First-principles data

Calculations on a hafnium monovacancy in o-hafnium oxide in Pca21 (charge -1, spin 1/2, about C1 symmetry, nucleus: Hf with 7 O at 1.98 to 2.27 Å, 4.59 Å from the atom with the most spin) with HSE (remark: the state is in doubt; the electron may be partly the host's own; the isotropic part lacks core polarization) yield an isotropic ¹⁷⁷Hf hyperfine coupling a of -0.14 MHz and an axial ¹⁷⁷Hf hyperfine coupling b (A∥ = a + 2b) of 0.61 MHz.

Calculations on a titanium-on-hafnium substitution in ordered Hf0.5Zr0.5O2 in Pc (polar orthorhombic phase, Hf and Zr in alternate (001) planes, charge +1, spin 1/2, about C1 symmetry, nucleus: Hf with 7 O at 2.02 to 2.52 Å, 4.66 Å from the atom with the most spin) with PBEsol on HSE06 geometries (remark: hardly checked against measurements for such a metal; a lower, rearranged state exists; the isotropic part lacks core polarization) yield an isotropic ¹⁷⁷Hf hyperfine coupling a of -2.51 MHz and an axial ¹⁷⁷Hf hyperfine coupling b (A∥ = a + 2b) of 0.95 MHz.